First-principles data

PBEsol on HSE06 geometries predicts that a calcium-for-aluminum substitution complexed with a calcium-for-aluminum substitution in w-AlN (charge 0, spin 1, about C1 symmetry, nucleus: Al with 4 N at 1.85 to 1.95 Å, 4.93 Å from the atom with the most spin) has a ²⁷Al nuclear quadrupole coupling constant (NQCC) of 8.26 MHz and an atomic spin population (Voronoi partitioning) of 0.002 electrons.